r²SCAN gives F-43m 3C-SiC with Al impurities filling 3.7% of the C sites (N_Al = 1.8×10²¹ cm⁻³) (periodic neutral impurities, r2SCAN lattice of the undoped host, spin-orbit coupling neglected) (remark: not checked against measurements) a change in CBM energy due to doping, with the host atom cores as reference of 0.054 eV, a band-unfolding weight of the CBM state of 93 %, an atom-projected weight of Al at the conduction band edge EC of 4.4 % and a conduction band edge spin splitting (minority minus majority) of 0.030 eV.